Calculated properties

The etch step CH3F(g) → CH3 (on 2 Ni) + F (on 1 Si) (CH3F breaking its C-F bond) on bare NiSi(010), in the setting Pnma, whose b is the shortest axis (1.13 nm² cell) was studied in rev-vdW-DF2//r2SCAN+rVV10 (remark: not checked against measurements; the surface is metastable, as it has a lower form), where its energy of the same dissociation (from the separated reactants to its lowest product found, which may be bonded otherwise than in the equation) equals -3.14 eV.